Computed values

gaseous SiCl3(NiPr2), name: trichloro(diisopropylamino)silane by binary-encounter-Bethe (BEB) theory on Hartree-Fock orbitals with an ωB97M-V threshold (remark: not checked against measurements) → total electron-impact ionization cross section at 10 eV 0.191 Å², total electron-impact ionization cross section at 12 eV 0.492 Å², total electron-impact ionization cross section at 15 eV 2.47 Å², total electron-impact ionization cross section at 20 eV 8.85 Å², total electron-impact ionization cross section at 30 eV 18.4 Å², total electron-impact ionization cross section at 50 eV 26.7 Å²
gaseous Zn(SMe)2, name: bis(methanethiolato)zinc by binary-encounter-Bethe (BEB) theory on Hartree-Fock orbitals with an ωB97M-V threshold (remark: not checked against measurements) → total electron-impact ionization cross section at 10 eV 0.476 Å², total electron-impact ionization cross section at 12 eV 1.71 Å², total electron-impact ionization cross section at 15 eV 3.83 Å², total electron-impact ionization cross section at 20 eV 7.40 Å², total electron-impact ionization cross section at 30 eV 12.1 Å², total electron-impact ionization cross section at 50 eV 15.6 Å²
gaseous IrF2(NH2), name: amidodifluoroiridium by binary-encounter-Bethe (BEB) theory on Hartree-Fock orbitals with an ωB97M-V threshold (remark: not checked against measurements; Hartree-Fock's electronic state may differ from DFT's) → total electron-impact ionization cross section at 10 eV 0.101 Å², total electron-impact ionization cross section at 12 eV 0.376 Å², total electron-impact ionization cross section at 15 eV 1.12 Å², total electron-impact ionization cross section at 20 eV 2.58 Å², total electron-impact ionization cross section at 30 eV 5.46 Å², total electron-impact ionization cross section at 50 eV 8.22 Å²
gaseous IrCl(NH2), name: amidochloroiridium by binary-encounter-Bethe (BEB) theory on Hartree-Fock orbitals with an ωB97M-V threshold (remark: not checked against measurements; Hartree-Fock's electronic state may differ from DFT's; a ground state's spin is unsure) → total electron-impact ionization cross section at 10 eV 0.146 Å², total electron-impact ionization cross section at 12 eV 0.655 Å², total electron-impact ionization cross section at 15 eV 2.15 Å², total electron-impact ionization cross section at 20 eV 4.74 Å², total electron-impact ionization cross section at 30 eV 8.20 Å², total electron-impact ionization cross section at 50 eV 11.0 Å²